Simulation summary

| Compound | Symmetry | Case | Method | E_vac − E_F [eV] |
|---|---|---|---|---|
| Ti2CO | R-3m | (10-14) surface | r²SCAN | 2.71 |
| Sc4As3Te | Cmmm | (201) surface | r²SCAN | 3.72 |
| Zr6BeB11 | P-62m | (10-11) surface | r²SCAN | 3.74 |
| TiB₁₂ | #225 | (110) slab | r²SCAN | 4.43 |
| YWC2 | Pnma | (101) surface | r²SCAN | 2.70 |
| HfZn₂Al | #123 | (112) slab | GGA-PBEsol | 4.11 |
| Y₆Bi₅Te₇ | #21 | (061) slab | r2SCAN+rVV10 | 4.24 |
| PtGaS | #14 | (221̄) slab | r²SCAN | 5.40 |
| YCu₂Zn | #194 | (101̄6) slab | r²SCAN | 3.43 |
| Tc5Si3 | I4/mcm | (321) surface | r²SCAN | 4.58 |
| TaNiPt₂ | #139 | (112) slab, no spin | r²SCAN | 5.07 |
| MoTc₄Si₃ | #12 | (211) slab | r²SCAN | 4.74 |